Within r2SCAN+rVV10, gamma-CsPbI3 (Pnma, No. 62) is found to have a density of 5.10 g/cm³, an energy above competing phases of 25 meV/atom and a cohesive energy of 2.80 eV/atom.

tetragonal LiPdBe (P4/nmm, No. 129) was studied in r²SCAN, where its density equals 5.09 g/cm³, its energy above competing phases equals 25 meV/atom, its cohesive energy equals 3.53 eV/atom and its states at Fermi level equals 0.31 per eV per atom.

Within r2SCAN+rVV10, tetragonal Mn2ZnAs2 (P42/nmc, No. 137) is found to have a density of 5.45 g/cm³, an energy above competing phases of 32 meV/atom and a cohesive energy of 3.28 eV/atom.

tetragonal CoMnSe2 (I-42d, No. 122) was studied in r²SCAN, where its density equals 4.92 g/cm³, its energy above competing phases equals 5 meV/atom and its cohesive energy equals 3.87 eV/atom.

KLaMn4P4 (P4/mmm) was studied in r²SCAN, where its density equals 4.32 g/cm³, its energy above competing phases equals -18 meV/atom, its cohesive energy equals 4.01 eV/atom and its states at Fermi level equals 0.13 per eV per atom.

monoclinic LaBiIrO6 (Pc, No. 7) was studied in r²SCAN, where its density equals 8.21 g/cm³, its energy above competing phases equals 32 meV/atom and its cohesive energy equals 5.11 eV/atom.

cubic TaReSb (F-43m, No. 216) was studied in PBE, where its density equals 13.09 g/cm³, its energy above competing phases equals 475 meV/atom, its cohesive energy equals 6.02 eV/atom and its states at Fermi level equals 1.28 per eV per atom.

Within r2SCAN+rVV10, Pb3Mn2Ru2O12 (P-4m2) is found to have a density of 8.31 g/cm³, an energy above competing phases of 160 meV/atom, a cohesive energy of 4.74 eV/atom and a states at Fermi level of 0.10 per eV per atom.

zircon-type YCrO4 was studied in r2SCAN+U, where its density equals 4.31 g/cm³ and its energy above competing phases equals -8 meV/atom.

tetragonal SrSnP (P4/nmm, No. 129) was studied in r²SCAN, where its density equals 4.58 g/cm³, its energy above competing phases equals -27 meV/atom, its cohesive energy equals 3.69 eV/atom and its states at Fermi level equals 0.28 per eV per atom.

Within r²SCAN, orthorhombic Mn3HF5 (Pmn21, No. 31) is found to have a density of 3.86 g/cm³, an energy above competing phases of 29 meV/atom and a cohesive energy of 4.21 eV/atom.

In experiments on AgCuS (stromeyerite, Cmcm), the density is 6.33 g/cm³ (calculated from X-ray cell). Within r²SCAN, monoclinic AgCuS (P21/m, No. 11) is found to have a density of 6.77 g/cm³, an energy above competing phases of 98 meV/atom, a cohesive energy of 3.33 eV/atom and a states at Fermi level of 0.35 per eV per atom.

Within r2SCAN+rVV10, orthorhombic CrSbSe3 (Pnma, No. 62) is found to have a density of 5.81 g/cm³, an energy above competing phases of -24 meV/atom and a cohesive energy of 3.52 eV/atom.

rhombohedral TlAl(SO4)2 (R-3m, No. 166) was studied in r2SCAN+rVV10, where its density equals 4.38 g/cm³, its energy above competing phases equals 55 meV/atom and its cohesive energy equals 4.77 eV/atom.

Within r2SCAN+rVV10, trigonal Tl2SeO3 (P-3m1, No. 164) is found to have a density of 7.32 g/cm³ and a cohesive energy of 3.55 eV/atom.

Experimentally, BaTiO3 (P4mm) has a density of 6.02 g/cm³ (tetragonal, calculated from crystal structure). tetragonal BaTiO3 (P4mm) was studied in r²SCAN, where its density equals 5.97 g/cm³, its energy above competing phases equals -39 meV/atom and its cohesive energy equals 6.46 eV/atom.

Within r2SCAN+D4, monoclinic BiBr (C2/m, No. 12) is found to have a density of 6.42 g/cm³ and an energy above competing phases of 32 meV/atom.

Within r2SCAN+U+rVV10, LiMnRuBr6 (P-31c) is found to have a density of 4.94 g/cm³ and an energy above competing phases of 75 meV/atom.

As measured, BaGa2SiS6 (trigonal, R3) has a density of 3.622 g/cm³ (calculated from lattice parameters, X-ray). triclinic BaGa2SiS6 (P1, No. 1) was studied in PBE, where its density equals 3.45 g/cm³, its energy above competing phases equals 7 meV/atom and its cohesive energy equals 4.05 eV/atom.

Ba2VSeS4 (P-1) was studied in r2SCAN+rVV10, where its density equals 4.00 g/cm³, its energy above competing phases equals 10 meV/atom and its cohesive energy equals 4.74 eV/atom.

LiScGe2O6 (Pmn21) was studied in r²SCAN, where its density equals 5.25 g/cm³, its energy above competing phases equals 82 meV/atom and its cohesive energy equals 5.40 eV/atom.

Within r2SCAN+rVV10, orthorhombic NaCaP (Pnma, No. 62) is found to have a density of 2.31 g/cm³ and a cohesive energy of 3.28 eV/atom.

Within r2SCAN+rVV10, rhombohedral MgGa2Te4 (R-3m, No. 166) is found to have a density of 5.24 g/cm³, an energy above competing phases of 24 meV/atom and a cohesive energy of 3.10 eV/atom.

MnNiSi (P4/nmm) was studied in r2SCAN+rVV10, where its density equals 6.53 g/cm³, its energy above competing phases equals 63 meV/atom, its cohesive energy equals 4.88 eV/atom and its states at Fermi level equals 0.24 per eV per atom.

tetragonal Rb2NiPdF6 (P4/mmm, No. 123) was studied in r2SCAN+U, where its density equals 5.07 g/cm³ and its energy above competing phases equals 10 meV/atom.

Within r²SCAN, cubic HfOSe (P213, No. 198) is found to have a density of 9.31 g/cm³, an energy above competing phases of 68 meV/atom and a cohesive energy of 6.55 eV/atom.

cubic NaBa2IO6 (Fm-3m, No. 225) was studied in r²SCAN, where its density equals 5.95 g/cm³ and its cohesive energy equals 4.35 eV/atom.

As measured, AgHgAsS3 (Cc) has a density of 6.11 g/cm³ (laffittite). Within PBE, AgHgAsS3 (Cc) is found to have a density of 5.62 g/cm³, an energy above competing phases of 7 meV/atom and a cohesive energy of 2.61 eV/atom.

hexagonal Pt3Ga (P63/m, No. 176) was studied in r²SCAN, where its density equals 18.07 g/cm³, its energy above competing phases equals 75 meV/atom, its cohesive energy equals 5.37 eV/atom and its states at Fermi level equals 0.77 per eV per atom.

rhombohedral Ce2OsAl3 (R-3m, No. 166) was studied in PBE, where its density equals 7.84 g/cm³, its energy above competing phases equals 34 meV/atom, its cohesive energy equals 5.02 eV/atom and its states at Fermi level equals 1.51 per eV per atom.

hexagonal Rb2PaTaSe6 (P63mc, No. 186) was studied in r2SCAN+rVV10, where its density equals 5.67 g/cm³, its energy above competing phases equals 45 meV/atom and its cohesive energy equals 4.59 eV/atom.

Within r²SCAN, orthorhombic RhBC3N3 (Imma, No. 74) (NSP calculation) is found to have a density of 3.58 g/cm³, a cohesive energy of 6.05 eV/atom and a states at Fermi level of 0.064 per eV per atom.